Computed values

[r²SCAN] CaRu₂Si₂ (I4/mmm): quadrupole coupling size (Ru) = 107 MHz, highest NQR line (Ru) = 32.2 MHz, field gradient Vzz (Si) = 2.69 ×10²¹ V/m², field gradient's asymmetry (Si) = 0.00
[r²SCAN+rVV10] ScGeTe₃ (P2₁/m): quadrupole coupling size (Ge) = 16.1 MHz, highest NQR line (Ge) = 2.64 MHz